{"compound": "rhombohedral Mg4Au3In", "space_group": "R-3m", "system": "Mn_Mg (next to 5 Au, 3 In and 6 Mg), 25% Mn-doped", "method": "mBEEF", "density of states N(E) averaged over approximately E_F ± 0.4 eV [states/eV per atom]": 0.320, "spin polarization P close to the Fermi level [%]": -14.03, "total magnetization of the cell [Bohr magnetons]": 4.125, "largest atomic spin magnetic moment [Bohr magnetons]": 4.115}
{"compound": "(11-20) rhombohedral CaIrGaAl surface", "space_group": "R3m", "system": "thickness t = 4.3 Å", "method": "vdW-DF-cx", "remark": "doubtful: it includes the strain energy of another functional's geometry", "specific surface energy [J m⁻²]": 1.34}
{"compound": "tetragonal CoPtCuAl5", "space_group": "P4mm", "method": "r2SCAN", "density of states N(E) averaged over approximately E_F ± 0.2 eV [states/eV per atom]": 0.323, "spin polarization P close to the Fermi level [%]": 10.76, "largest atomic spin magnetic moment [Bohr magnetons]": 0.867}
{"compound": "LaCuGa", "space_group": "P31m", "system": "Pt substituting for Cu (next to 3 Ga and 6 La), 1 in 18", "method": "PBEsol", "substitution energy [eV]": -1.88}
{"compound": "rhombohedral ordered In0.5Al2.5N2As", "space_group": "R3", "system": "neutral V_As (next to 3 Al and 1 In), calculated in a cell of 48 atoms", "method": "PBEsol", "total magnetization of the cell [Bohr magnetons]": 1, "largest atomic spin magnetic moment [Bohr magnetons]": 0.178}
{"compound": "Ga8PAs7", "space_group": "I-42m", "system": "Ge substituting for Ga (next to 3 As and 1 P), 1 in 16", "method": "r2SCAN", "remark": "doubtful", "substitution energy [eV]": 1.67}
{"compound": "InGa6AsSb6", "space_group": "Cm", "system": "neutral Sb vacancy (site 3 of 6), 42-atom cell, from the pure elements", "method": "SCAN+rVV10", "remark": "doubtful: it includes the strain energy of another functional's geometry", "ΔE_f [eV]": 1.54}
{"compound": "trigonal ordered Ta0.5Nb0.5W1.75Mo0.25", "space_group": "P3m1", "method": "HSE06", "density of states N(E) averaged over approximately E_F ± 0.4 eV [states/eV per atom]": 0.389}
{"compound": "h-iron(II,III) oxide", "space_group": "Cmcm", "system": "vanadium incorporated on the Fe sublattice (site 1 of 2), site fraction 1/18", "method": "PBEsol", "remark": "not the ground state; doubtful: the cells may be in different spin or electronic states, so their differences needn't come from the stated change", "density of states N(E) averaged over approximately E_F ± 0.4 eV [states/eV per atom]": 0.729, "spin polarization P close to the Fermi level [%]": -71.15, "total magnetization of the cell [Bohr magnetons]": 56.99, "largest atomic spin magnetic moment [Bohr magnetons]": 3.650}
{"compound": "Sr2RhPt3Si4", "space_group": "P-4m2", "system": "neutral Pt interstitial, 30-atom cell, from the pure elements", "method": "PBEsol", "ΔE_f [eV]": 1.84}
{"compound": "Ca3YHf2As6", "space_group": "C2/m", "system": "(010) surface, 5.9 Å film", "method": "HSEsol", "computed VBM–CBM gap [eV]": 0.00}
{"compound": "orthorhombic YLuO3", "space_group": "Pnma", "method": "PBEsol", "ΔE_f [eV atom⁻¹]": -3.59}
{"compound": "TbCo2B2", "space_group": "I4/mmm", "method": "r2SCAN", "remark": "not the ground state", "ΔE_f [eV atom⁻¹]": -0.52}
{"compound": "tetragonal dihafnium silicide", "space_group": "I4/mcm", "system": "Lu_Hf, site fraction 1/16", "method": "SG4", "substitution energy [eV]": 0.74}
{"compound": "(101) tetragonal In2AlTe4 surface", "space_group": "I-42m", "system": "thickness t = 17.0 Å", "method": "LDA", "density of states N(E) averaged over approximately E_F ± 0.2 eV [states/eV per atom]": 0.328}
{"compound": "(110) orthorhombic TaIrSi surface", "space_group": "Pnma", "system": "thickness t = 6.5 Å", "method": "LDA", "remark": "doubtful: it includes the strain energy of another functional's geometry", "specific surface energy [J m⁻²]": 3.33}
{"compound": "(11-20) rhombohedral BaAuZnIn surface", "space_group": "R3m", "system": "thickness t = 9.1 Å", "method": "LDA", "remark": "doubtful: it includes the strain energy of another functional's geometry", "specific surface energy [J m⁻²]": 0.94}
{"compound": "(10-10) hexagonal Mg3Y3CuZn2 surface", "space_group": "P-62m", "system": "thickness t = 19.2 Å", "method": "HISS", "workfunction [eV]": 3.07}
{"compound": "HoAu2", "space_group": "I4/mmm", "system": "(001) surface, 4.5 Å film", "method": "PBEsol+U", "remark": "doubtful: it includes the strain energy of another functional's geometry", "specific surface energy [J m⁻²]": 1.31}
{"compound": "(11-20) hexagonal Mn2IrN surface", "space_group": "P-6m2", "system": "thickness t = 11.9 Å", "method": "PBEsol", "remark": "doubtful", "workfunction [eV]": 4.50}
{"compound": "tetragonal PtAl8", "space_group": "I4/mmm", "system": "Ni_Pt, site fraction 1/8", "method": "MACE-MPA-0 (machine-learned potential)", "substitution energy [eV]": 1.07}
{"compound": "tetragonal ordered Hf2.5Zr0.5VN4", "space_group": "P4mm", "method": "PBEsol+DMFT", "maximum dynamically screened moment of a d shell in the paramagnetic state [Bohr magnetons]": 1.699, "largest instantaneous d-shell magnetic moment [Bohr magnetons]": 2.267}
{"compound": "trigonal ordered Sr0.5Ca0.5ZnSi", "space_group": "P-3m1", "system": "neutral V_Ca, calculated in a cell of 24 atoms", "method": "r²SCAN+SOC", "density of states N(E) averaged over approximately E_F ± 0.4 eV [states/eV per atom]": 0.371}
{"compound": "MnFe4Co3", "space_group": "R-3m", "system": "neutral Co vacancy, 32-atom cell", "method": "r²SCAN-L", "density of states N(E) averaged over approximately E_F ± 0.4 eV [states/eV per atom]": 0.660, "spin polarization P close to the Fermi level [%]": 4.04, "total magnetization of the cell [Bohr magnetons]": 71.01, "largest atomic spin magnetic moment [Bohr magnetons]": 3.173}